DFT results

Sn2TaS6 [R-3, no. 148] was studied in DFT-HSE06 (remark: doubtful: it includes the strain energy of another functional's geometry), where its enthalpy of formation equals -0.61 eV per atom.
BiO2 [P42/mnm, no. 136] (Imma input geometry) was studied in rSCAN (remark: doubtful: it includes the strain energy of another functional's geometry), where its enthalpy of formation equals -1.09 eV per atom.